r²SCAN+D3(BJ) gives monoclinic AlTaSe4 (space group No. 10) a DOS near EF (about ±0.4 eV) of 0.169 states/eV per atom.
PBEsol predicts that a neutral Mo vacancy (site 3 of 5) in Mo12PtSi3 (space group Pmmm) (32-atom cell) has a DOS near EF (about ±0.4 eV) of 0.651 states/eV per atom.
r2SCAN gives tetragonal ZrNbSn (space group No. 139) a DOS near EF (about ±0.4 eV) of 0.560 states/eV per atom.
WC predicts that Fe substituting for Ni in Sc3Ru2Ni (space group P4/mmm) (1 in 4) has a DOS near EF (about ±0.4 eV) of 0.650 states/eV per atom, a spin polarisation near the Fermi level of -20.94 %, a total spin moment per cell of 2.318 Bohr magnetons and a largest on-site spin moment of 2.404 Bohr magnetons.
OFR2 predicts that tetragonal MgLa3Al2 (space group No. 123) has a DOS near EF (about ±0.4 eV) of 0.749 states/eV per atom.
AM05 gives the Vac(Hf)^0 defect in cubic Ba2HfMoO6 (space group No. 225) (40-atom cell) a DOS near EF (about ±0.4 eV) of 0.228 states/eV per atom, a spin polarisation near the Fermi level of -2.54 %, a total spin moment per cell of 0.580 Bohr magnetons and a largest on-site spin moment of 0.272 Bohr magnetons.
PBEsol gives tetragonal Ti3In (space group No. 123) a DOS near EF (about ±0.4 eV) of 1.538 states/eV per atom.
r²SCAN+D3(BJ) gives the Pb(Sn) defect in trigonal HfSnTe4 (space group No. 156) (1 in 4) a DOS near EF (about ±0.4 eV) of 0.315 states/eV per atom.
r²SCAN+rVV10 predicts that the Cr(V) defect in hexagonal V2GaC (space group No. 194) (1 in 16) has a DOS near EF (about ±0.4 eV) of 0.568 states/eV per atom.
LDA predicts that trigonal ZrTiVN3 (space group No. 156) (remark: doubtful: the cell's symmetry or starting geometry may have kept it from a lower structure) has a DOS near EF (about ±0.4 eV) of 0.561 states/eV per atom.
optB88-vdW gives orthorhombic TaWSe4 (space group No. 51) a DOS near EF (about ±0.4 eV) of 0.487 states/eV per atom.
PBEsol gives the Va(Mn)^0 defect (next to 6 Mn, 4 Ta and 4 V) in tetragonal TaV2Mn3 (space group No. 123) (24-atom cell) a DOS near EF (about ±0.4 eV) of 0.571 states/eV per atom.
PBEsol gives cubic Nb3Mo5 (space group No. 229) a DOS near EF (about ±0.4 eV) of 0.554 states/eV per atom.
AM05 predicts that the Vac(Pd)^0 defect (10-fold site) in hexagonal ScPdSn (space group No. 190) (36-atom cell) has a DOS near EF (about ±0.4 eV) of 0.451 states/eV per atom.
LDA predicts that the Ga(In) defect in tetragonal In (space group No. 139) (1 in 32) has a DOS near EF (about ±0.4 eV) of 0.419 states/eV per atom.
optB88-vdW predicts that the As(Se) defect (next to 3 Cu and 1 Ge) in orthorhombic Cu2GeSe3 (1 in 15) has a DOS near EF (about ±0.4 eV) of 0.253 states/eV per atom.